Simulation summary

- MgScNO (P4/mmm), ε_[001] = +2.4%, uniaxial: DFT (r2SCAN) energy relative to the unstrained cell 5.250 meV/atom, uniaxial stress, positive in tension 6.566 GPa
- MgHg5Se4Te2 (P3m1), -1% biaxial strain in the (0001) plane: DFT-PBEsol energy relative to the unstrained cell 1.485 meV/atom, mean in-plane stress, positive in tension -0.787 GPa
- LiNbO3-type ZnTiO3 (R3c), (0001) biaxial strain, ε∥ = +3%, ε⊥ = 0: DFT (r2SCAN) energy relative to the unstrained cell 27.13 meV/atom, mean in-plane stress, positive in tension 13.13 GPa
- Li2Tl2STe3 (C2), (001)-plane biaxial strain: +1%: MACE-MPA-0 (machine-learned potential) energy relative to the unstrained cell 0.646 meV/atom, mean in-plane stress, positive in tension 0.325 GPa
- wurtzite GaN, under +6.75% shear between [1-100] and [11-20]: DFT (r2SCAN) energy relative to the unstrained cell 18.60 meV/atom, shear stress 7.758 GPa
- 2H delafossite CuAlO2, ε_[1-100] = -3%, uniaxial: DFT (r2SCAN) energy relative to the unstrained cell 8.913 meV/atom, uniaxial stress, positive in tension -9.426 GPa
- Ga3AlP2As2 (P3m1), ε_[1-100] = +0.8%, uniaxial: optB88-vdW energy relative to the unstrained cell 0.486 meV/atom, uniaxial stress, positive in tension 0.946 GPa
- LiH (R3m), (0001) biaxial strain, ε∥ = -4.5%, ε⊥ = 0: rev-vdW-DF2 energy relative to the unstrained cell 12.61 meV/atom, mean in-plane stress, positive in tension -5.902 GPa
- Au3Ag2 (C2/m), (001)-plane biaxial strain: +2.4%: r²SCAN+rVV10 (remark: doubtful) energy relative to the unstrained cell 6.397 meV/atom
- graphite (C) (P63/mmc), under +3.6% shear between [11-20] and [0001]: rVV10 energy relative to the unstrained cell 0.162 meV/atom, shear stress 0.167 GPa
- kesterite-type Cu2ZnSnS4, ε_[001] = +3%, uniaxial: DFT (r2SCAN) energy relative to the unstrained cell 3.058 meV/atom, uniaxial stress, positive in tension 1.706 GPa
- SiTe2 (I-42d), ε_[001] = +0.8%, uniaxial: DFT (LDA) (remark: doubtful: it relaxed to a cell whose proportions differ from the given one's by over 8%) energy relative to the unstrained cell 0.048 meV/atom, uniaxial stress, positive in tension 0.020 GPa
- Li2Ga2Se3Te (C2), (010) biaxial strain, ε∥ = +2%, ε⊥ = 0: DFT-PBEsol energy relative to the unstrained cell 4.837 meV/atom, mean in-plane stress, positive in tension 1.519 GPa
- InGaPSb (Pmm2), +3% uniaxial strain along [100]: PBEsol+D3(BJ) energy relative to the unstrained cell 5.241 meV/atom, uniaxial stress, positive in tension 2.139 GPa
- wurtzite GaAs, (11-20) biaxial strain, ε∥ = +3%, ε⊥ = 0: DFT (r2SCAN) energy relative to the unstrained cell 21.49 meV/atom, mean in-plane stress, positive in tension 4.716 GPa
- SiGe7 (P-4m2), ε_[110] = -1%, uniaxial: DFT (LDA) energy relative to the unstrained cell 0.705 meV/atom, uniaxial stress, positive in tension -0.979 GPa